Computed values

Task: estimate the r²SCAN+rVV10 result for CsCeHgBr₆ (P312).
Answer: electric field gradient (EFG) V_zz at mercury nuclei -2.60 ×10²¹ V/m² and electric field gradient asymmetry η at the mercury nucleus 0.00

Q: What does DFT-r2SCAN give for Cu2AuGa2 (C2/m)?
A: The electric field gradient (EFG) V_zz at gold nuclei is 7.83 ×10²¹ V/m², the electric field gradient asymmetry η at the gold nucleus is 0.92, the Au quadrupolar coupling constant C_Q (absolute value) is 104 MHz and the highest pure quadrupole resonance frequency of gold is 58.6 MHz.

Task: estimate the DFT-r2SCAN result for Yb2Pt2Pb (P4/mbm).
Answer: electric field gradient (EFG) V_zz at platinum nuclei 21.3 ×10²¹ V/m² and electric field gradient asymmetry η at the platinum nucleus 0.17

Task: estimate the DFT-r2SCAN result for NbAuAl (I4mm).
Answer: electric field gradient (EFG) V_zz at gold nuclei -7.75 ×10²¹ V/m² and electric field gradient asymmetry η at the gold nucleus 0.00

Task: estimate the DFT-r2SCAN result for lithium hexafluoroiridate(IV) (Li₂IrF₆) (P4₂/mnm).
Answer: electric field gradient (EFG) V_zz at iridium nuclei -42.5 ×10²¹ V/m² and electric field gradient asymmetry η at the iridium nucleus 0.14

Q: What does DFT-r2SCAN give for NiPtSi₂ (P2₁/m)?
A: The electric field gradient (EFG) V_zz at platinum nuclei is 11.7 ×10²¹ V/m² and the electric field gradient asymmetry η at the platinum nucleus is 0.27.

Q: What does DFT-r2SCAN give for CaMgAu₂Zn₂ (P3̄m1)?
A: The electric field gradient (EFG) V_zz at gold nuclei is 22.2 ×10²¹ V/m², the electric field gradient asymmetry η at the gold nucleus is 0.00, the Au quadrupolar coupling constant C_Q (absolute value) is 293 MHz and the highest pure quadrupole resonance frequency of gold is 147 MHz.

Q: What does r²SCAN+rVV10 give for CeHgBr₆ (P3̄1m)?
A: The electric field gradient (EFG) V_zz at cerium nuclei is -2.38 ×10²¹ V/m², the electric field gradient (EFG) V_zz at mercury nuclei is -3.90 ×10²¹ V/m², the electric field gradient asymmetry η at the mercury nucleus is 0.02, the Hg quadrupolar coupling constant C_Q (absolute value) is 36.5 MHz and the highest pure quadrupole resonance frequency of mercury is 18.3 MHz.

Q: What does r²SCAN+rVV10 give for La4AuPTe2 (P2/m)?
A: The electric field gradient (EFG) V_zz at gold nuclei is -20.1 ×10²¹ V/m², the electric field gradient asymmetry η at the gold nucleus is 0.41, the Au quadrupolar coupling constant C_Q (absolute value) is 266 MHz and the highest pure quadrupole resonance frequency of gold is 137 MHz.

Q: What does DFT-r2SCAN give for HfIr₂Au (P4/mmm)?
A: The electric field gradient (EFG) V_zz at hafnium nuclei is -7.72 ×10²¹ V/m², the Hf quadrupolar coupling constant C_Q (absolute value) is 629 MHz, the highest pure quadrupole resonance frequency of hafnium is 135 MHz, the electric field gradient (EFG) V_zz at iridium nuclei is 8.56 ×10²¹ V/m² and the electric field gradient asymmetry η at the iridium nucleus is 0.14.

Q: What does DFT-r2SCAN give for Mg₈RuIr₂ (Immm)?
A: The electric field gradient (EFG) V_zz at iridium nuclei is -16.7 ×10²¹ V/m² and the electric field gradient asymmetry η at the iridium nucleus is 0.38.

Q: What does DFT-r2SCAN give for La₂IrAl₃ (R3̄m)?
A: The electric field gradient (EFG) V_zz at iridium nuclei is 5.35 ×10²¹ V/m² and the electric field gradient asymmetry η at the iridium nucleus is 0.00.

Q: What does DFT-r2SCAN give for potassium hexafluoroiridate(IV) (K₂IrF₆) (P3̄m1)?
A: The electric field gradient (EFG) V_zz at iridium nuclei is 44.0 ×10²¹ V/m² and the electric field gradient asymmetry η at the iridium nucleus is 0.00.

Q: What does DFT-r2SCAN give for La3Ag9Au2 (Immm)?
A: The electric field gradient (EFG) V_zz at gold nuclei is 16.5 ×10²¹ V/m², the electric field gradient asymmetry η at the gold nucleus is 0.02, the Au quadrupolar coupling constant C_Q (absolute value) is 219 MHz and the highest pure quadrupole resonance frequency of gold is 109 MHz.

Task: estimate the DFT-r2SCAN result for YAuIn2 (I4/mmm).
Answer: electric field gradient (EFG) V_zz at gold nuclei -4.78 ×10²¹ V/m², electric field gradient asymmetry η at the gold nucleus 0.00, Au quadrupolar coupling constant C_Q (absolute value) 63.2 MHz and highest pure quadrupole resonance frequency of gold 31.6 MHz

Q: What does DFT-r2SCAN give for Hf₄IrAu (P4/mmm)?
A: The electric field gradient (EFG) V_zz at iridium nuclei is -11.3 ×10²¹ V/m², the electric field gradient asymmetry η at the iridium nucleus is 0.00, the Ir quadrupolar coupling constant C_Q (absolute value) is 222 MHz, the highest pure quadrupole resonance frequency of iridium is 111 MHz, the electric field gradient (EFG) V_zz at gold nuclei is -20.5 ×10²¹ V/m² and the electric field gradient asymmetry η at the gold nucleus is 0.00.

Q: What does r²SCAN+rVV10 give for La₂AuSb (Cmcm)?
A: The electric field gradient (EFG) V_zz at gold nuclei is 19.3 ×10²¹ V/m², the electric field gradient asymmetry η at the gold nucleus is 0.19, the Au quadrupolar coupling constant C_Q (absolute value) is 256 MHz, the highest pure quadrupole resonance frequency of gold is 129 MHz and the electric field gradient asymmetry η at the antimony nucleus is 0.36.

Task: estimate the DFT-r2SCAN result for CaFeIr (Imma).
Answer: electric field gradient (EFG) V_zz at iridium nuclei -30.4 ×10²¹ V/m², electric field gradient asymmetry η at the iridium nucleus 0.38, Ir quadrupolar coupling constant C_Q (absolute value) 599 MHz and highest pure quadrupole resonance frequency of iridium 307 MHz

Task: estimate the DFT-r2SCAN result for LuIrSi (Pnma).
Answer: electric field gradient (EFG) V_zz at iridium nuclei -15.6 ×10²¹ V/m² and electric field gradient asymmetry η at the iridium nucleus 0.80

Q: What does DFT-r2SCAN give for Zr3NiIr2ZnGa2 (Amm2)?
A: The electric field gradient (EFG) V_zz at iridium nuclei is 38.3 ×10²¹ V/m² and the electric field gradient asymmetry η at the iridium nucleus is 0.01.

Task: estimate the DFT-r2SCAN result for La5Ir3Ga2 (I213).
Answer: electric field gradient (EFG) V_zz at iridium nuclei 40.8 ×10²¹ V/m², electric field gradient asymmetry η at the iridium nucleus 0.64, Ir quadrupolar coupling constant C_Q (absolute value) 805 MHz and highest pure quadrupole resonance frequency of iridium 430 MHz

Q: What does DFT-r2SCAN give for Li₂Mg₃Ir₂Al (P4̄m2)?
A: The electric field gradient (EFG) V_zz at iridium nuclei is 3.49 ×10²¹ V/m², the electric field gradient asymmetry η at the iridium nucleus is 0.85, the Ir quadrupolar coupling constant C_Q (absolute value) is 68.9 MHz and the highest pure quadrupole resonance frequency of iridium is 38.4 MHz.

Q: What does DFT-r2SCAN give for HgTiTeO6 (P-31c)?
A: The electric field gradient (EFG) V_zz at mercury nuclei is -1.80 ×10²¹ V/m², the electric field gradient asymmetry η at the mercury nucleus is 0.00, the Hg quadrupolar coupling constant C_Q (absolute value) is 16.8 MHz and the highest pure quadrupole resonance frequency of mercury is 8.42 MHz.

Q: What does r²SCAN+rVV10 give for Cs₂HgSb₄S₈ (P1̄)?
A: The electric field gradient (EFG) V_zz at mercury nuclei is -29.5 ×10²¹ V/m², the electric field gradient asymmetry η at the mercury nucleus is 0.29, the Hg quadrupolar coupling constant C_Q (absolute value) is 276 MHz and the highest pure quadrupole resonance frequency of mercury is 140 MHz.

Q: What does r²SCAN+rVV10 give for LaAu₂Bi (P6₃/mmc)?
A: The electric field gradient (EFG) V_zz at gold nuclei is -9.22 ×10²¹ V/m² and the electric field gradient asymmetry η at the gold nucleus is 0.00.

Task: estimate the DFT-r2SCAN result for AgZnIrF6 (P-31c).
Answer: electric field gradient (EFG) V_zz at iridium nuclei -4.20 ×10²¹ V/m², electric field gradient asymmetry η at the iridium nucleus 0.00, Ir quadrupolar coupling constant C_Q (absolute value) 82.8 MHz and highest pure quadrupole resonance frequency of iridium 41.4 MHz

Q: What does DFT-r2SCAN give for Ti₂AuSn (I4/mmm)?
A: The electric field gradient (EFG) V_zz at gold nuclei is -26.5 ×10²¹ V/m² and the electric field gradient asymmetry η at the gold nucleus is 0.00.

Task: estimate the r²SCAN+rVV10 result for C₁₂H₁₀Br₂HgN₂ (P1̄).
Answer: electric field gradient (EFG) V_zz at mercury nuclei -17.9 ×10²¹ V/m², electric field gradient asymmetry η at the mercury nucleus 0.37, Hg quadrupolar coupling constant C_Q (absolute value) 168 MHz and highest pure quadrupole resonance frequency of mercury 85.7 MHz

Task: estimate the DFT-r2SCAN result for CaY₅In₄ (P4/mmm).
Answer: electric field gradient (EFG) V_zz at calcium nuclei 0.55 ×10²¹ V/m², electric field gradient asymmetry η at the calcium nucleus 0.72, Ca quadrupolar coupling constant C_Q (absolute value) 0.545 MHz and highest pure quadrupole resonance frequency of calcium 0.110 MHz

Q: What does DFT-r2SCAN give for L11 CoPt (R3̄m)?
A: The electric field gradient (EFG) V_zz at cobalt nuclei is 2.32 ×10²¹ V/m², the Co quadrupolar coupling constant C_Q (absolute value) is 23.6 MHz, the highest pure quadrupole resonance frequency of cobalt is 5.05 MHz, the electric field gradient (EFG) V_zz at platinum nuclei is 1.53 ×10²¹ V/m² and the electric field gradient asymmetry η at the platinum nucleus is 0.00.

Q: What does r²SCAN+rVV10 give for HgCd₂Te₃ (Cmc2₁)?
A: The electric field gradient (EFG) V_zz at mercury nuclei is 0.29 ×10²¹ V/m², the electric field gradient asymmetry η at the mercury nucleus is 0.62, the Hg quadrupolar coupling constant C_Q (absolute value) is 2.71 MHz and the highest pure quadrupole resonance frequency of mercury is 1.44 MHz.

Q: What does r²SCAN+U give for SrNpIrO₆ (P3̄1c)?
A: The electric field gradient (EFG) V_zz at iridium nuclei is -26.8 ×10²¹ V/m² and the electric field gradient asymmetry η at the iridium nucleus is 0.14.